First-principles data

Mg_{Al}-Y_{Al} in α-Al2O3 (+1 charge state, S = 1, near-C1 symmetry) was studied in hybrid DFT (HSE06), where its spin population summed over all Al atoms equals -0.04 electrons, its spin population summed over all Mg atoms equals 0.00 electrons, its spin population summed over all O atoms equals 2.02 electrons and its spin population summed over all Y atoms equals 0.01 electrons.